Task: estimate the r²SCAN+U+rVV10 result for SnMnTlBr5 (C2/c).
Answer: avg. Bader vol. (Tl) 34.0 Å^3, avg. Bader vol. (Mn) 15.3 Å^3, avg. Bader vol. (Sn) 23.7 Å^3 and avg. Bader vol. (Br) 40.5 Å^3